First-principles data

- amorphous InGaZnO4 of low density (5.53 g/cm³), O atom (bonded to 3 In and 1 Ga; 3.61 Å from the defect) at an O vacancy holding one H (charge -1; as H on metal; the missing O was bonded to 4 In; nearest metals In at 1.9 Å, In at 2.0 Å, In at 2.5 Å, In at 2.7 Å and Ga at 3.6 Å): r²SCAN (remark: such values missed their lab check; a learned potential made the glass; metals trap two of the electrons, and in HSE06 such forms are almost never as stable as charge +1; includes a lasting rearrangement of the glass) quadrupole coupling C_Q of ¹⁷O 2.96 MHz, field-gradient asymmetry η 0.26